When the band of the Si-N stretch of NH2 bonded to Si (mixed with the motion of the slab's own bonds; rock of NH2 bonded to Si; 2 modes per cell) at the reacting site before the step N-H* + HfCl4 → N-HfCl3* + HCl on α-cristobalite SiO2(101) with a surface NH2 density of 4.9 nm⁻² (computational cell 1.6 nm² in area) is calculated with HSE06-D3(BJ) (remark: such values missed their lab check in r2SCAN+rVV10; one of several forms of this termination), the intensity-weighted centroid of the harmonic frequencies is 902 cm-1. We ran scalar-relativistic r2SCAN on an isolated pair of neutral Li and Ca atoms (lowest electronic state found, spin-unrestricted) and found that its expectation value of the total spin-squared operator S² at r = 0.07 Å is 8.75, its expectation value of the total spin-squared operator S² at r = 0.1 Å is 8.75, its expectation value of the total spin-squared operator S² at r = 0.125 Å is 3.75, its expectation value of the total spin-squared operator S² at r = 0.15 Å is 3.75, its expectation value of the total spin-squared operator S² at r = 0.2 Å is 3.75 and its expectation value of the total spin-squared operator S² at r = 0.25 Å is 3.75. We ran harmonic transition-state theory on r2SCAN+rVV10//rev-vdW-DF2 on the bond scission of adsorbed CH3C(C)C(CH2)CH2 that gives CH3C(C)C(CH)CH2* and H* on ruthenium (10-15) (remark: the same calculation in rev-vdW-DF2 missed its lab check on barriers) and found that its log10 of the forward rate constant in s⁻¹ at 200 °C is 2.6, its log10 of the forward rate constant in s⁻¹ at 300 °C is 4.4, its log10 of the forward rate constant in s⁻¹ at 400 °C is 5.7 and its log10 of the reverse rate constant in s⁻¹ at 300 °C, per site at unit coverages is 3.8. We ran r²SCAN on a Zn atom (bonded to 4 O at 1.91 to 2.07 Å) in amorphous In-Ga-Zn oxide (In:Ga:Zn = 1:1:4) (defect-free, quenched sample 4) (remark: such values missed their lab check; a learned potential made the glass) and found that its nuclear quadrupole coupling constant C_Q of ⁶⁷Zn is 24.0 MHz and its quadrupolar asymmetry is 0.31. We ran r2SCAN+rVV10//rev-vdW-DF2 on N(CH3)3 on Mo(110) (remark: the same calculation in rev-vdW-DF2 missed its lab check on binding energies) and found that its G_ads (harmonic), 10 Pa, 200 °C is -0.09 eV, its G_ads (harmonic), 10 Pa, 300 °C is 0.16 eV and its G_ads (harmonic), 10 Pa, 400 °C is 0.41 eV. When an O atom (bonded to 2 In and 1 Ga; 3.58 Å from the defect) at an O vacancy holding one H (charge +1; as H on metal; the missing O was bonded to 2 In and 1 Ga; nearest metals In at 2.1 Å, In at 2.1 Å, Ga at 2.8 Å, Zn at 3.7 Å and Ga at 3.9 Å) in amorphous In-Ga-Zn-O (In:Ga:Zn = 2:1:1) is calculated with r²SCAN (remark: not checked against measurements; a learned potential made the glass; includes a lasting rearrangement of the glass; without the cell's charged background, about 0.2 eV higher per unit of positive charge; with the core hole its sign may differ), the O 1s XPS binding energy shift (initial-state approximation) referenced to the mean of all O sites in the defect-free film is -0.09 eV and the initial-state ΔBE(O 1s) vs. the same atom without the defect is 0.02 eV. We ran HSE on a S atom occupying an O lattice site in sapphire (alumina) (total spin moment of 1 μB in the +3 charge state and 0 μB in the +2 charge state, with a metastable structure in the +2 charge state) (remark: it has rearranged away from the named sites; one charge is never the lowest (negative U)) and found that its ΔQ (+3/+2) is 6.91 amu^½ Å and its maximum ionic displacement between the +3 and +2 charge states is 0.85 Å. We ran DFT-LDA on Zr-doped polar orthorhombic HfO2 (Pca2₁) with Zr on 75% of cation sites (fully relaxed, one Zr24Hf8O64 SQS, lowest unconstrained polarization switching pathway found for 32 f.u.) (remark: not checked against measurements; its saddle is one of uniform reversal) and found that its ferroelectric switching barrier is 46.9 meV per formula unit. We ran HSEsol on a complex of a Li atom occupying a Zn lattice site and a Sn atom occupying a Ga lattice site in IGZO (space group P2/m, monoclinic) (cations ordered, energetically most favourable configuration at each charge) (remark: the pair may not be bound; the supercell may bias an open shell's anisotropy; not checked against measurements) and found that its lowest eigenvalue of the elastic dipole tensor in charge state +2, with the Fermi level at the VBM (positive for lattice expansion) is 7.1 eV, its middle eigenvalue of the elastic dipole tensor, charge state +2, E_F at the valence band maximum (positive for lattice expansion) is 10.7 eV and its largest principal value of the elastic dipole tensor in charge state +2 with the Fermi level at the VBM (positive for lattice expansion) is 19.8 eV. When the aqueous cleavage of the Si-O bond of Si(OH)2-O in the ring Si(OH)2O(SiH2O)3 (a cluster model of SiO2) by OH⁻ (associative pathway, 3 additional explicit waters, etchant concentration 1 mol/L) is calculated with LC-ωPBE-D3(BJ)/SMD//B3LYP-D4 (remark: this method missed its lab check), the relative Gibbs energy of the pre-reactive complex (25 °C, separated reactants as zero) is -20.0 kJ mol⁻¹, the G(TS1) − G(separated reactants) for Si–O bond formation with H transfer at 25 °C is 49.5 kJ mol⁻¹, the Gibbs free energy change for forming the intermediate adduct from the separated reactants at 25 °C is 11.5 kJ mol⁻¹, the Gibbs free energy change ΔG on going from the separated reactants to the second TS (Si–O scission) at 25 °C is 33.8 kJ mol⁻¹ and the G(product complex) − G(separated reactants) at 25 °C is -9.1 kJ mol⁻¹. We ran RPBE//rev-vdW-DF2 on the decomposition of the BO adsorbate to B and O adatoms on mixed Al/Sc-terminated Al3Sc(111) (remark: the saddle has no imaginary mode on a rigid slab; the surface itself rearranges) and found that its E_TS − E_IS, with the adsorbed reactant as initial state is 0.80 eV. We ran ωB97X-D3(BJ) on the reactant complex of the gas-phase oxidative addition MoCp2 + SiH2Cl2 → MoH(SiHCl2)Cp2 (triplet) and found that its entropy change from the isolated reactants at 298 K and 1 bar is -143.7 J/(mol K), its sum of Hirshfeld atomic charges Σq over the fragment from reactant 1 is -0.02 e and its net spin population on the first reactant fragment is 1.98. When a Ti interstitial defect in gallium nitride (charge +2, spin 1, about C3v symmetry, nucleus: Ga with 4 N at 1.93 to 2.00 Å, 3.94 Å from the atom with the most spin, mean of 3 alike) is calculated with HSE (remark: the isotropic part lacks core polarization), the isotropic hyperfine parameter a(⁶⁹Ga) is -2.18 MHz and the anisotropic part (A∥ − a_iso)/2 of the ⁶⁹Ga hyperfine interaction is -0.26 MHz. When the reaction Mo((CH3)3CNH)((CH3)3CN)(NH2)* → Mo((CH3)3CNH2)((CH3)3CN)(NH)* on Mo/N-terminated β-Mo2N(001) is calculated with RPBE//rev-vdW-DF2 (remark: the program warned about an electronic state), the E_TS − E_IS, with the adsorbed reactant as initial state is 1.03 eV. We ran transition-state theory on HSE06-D3(BJ)//r2SCAN+rVV10 on bis(tert-butylimido)bis(dimethylamido)molybdenum adsorbed on a full inhibitor layer of acetylacetone (enol) (bound by Hacac + NH2* → C5H7O2* + NH3; 3.4 per nm²), less one molecule per cell, on non-crystalline Si3N4 with 4.3 surface NH2 and 4.3 surface NH per square nanometer (1.16 nm² of surface per supercell) (remark: not checked against measurements; crowded by its periodic images; one patch of a glass that a learned potential made; the slab has a lower form; with estimated vibrations) and found that its k_B T² d ln k_des/dT for molecular desorption at 250 °C is 0.78 eV, its common logarithm of k_des in s⁻¹ for the molecularly adsorbed species leaving intact at 150 °C is 10.4 and its common logarithm of k_des in s⁻¹ for the molecularly adsorbed species leaving intact at 250 °C is 12.2. When the reaction [C4H10O3P]H* + Hf(NEtMe)4 → [C4H10O3P]Hf(NEtMe)3* + HNEtMe (Hf(NEtMe)4 = tetrakis(ethylmethylamido)hafnium) at a full inhibitor layer of butylphosphonic acid (bound by BuPO3H2 → PC4H10O3* + ½ H2; 5.4 per nm²), less one molecule per cell, on bare (110) face of tungsten (1.48 nm² of surface per supercell) is calculated with rev-vdW-DF2//r2SCAN+rVV10 (remark: not checked against measurements; a chelated product may be lower; a product has no bond to the surface, and might desorb; the reference layer relaxed to a lower form), the reaction energy to the adsorbed products, relative to the separated reactants is 0.48 eV.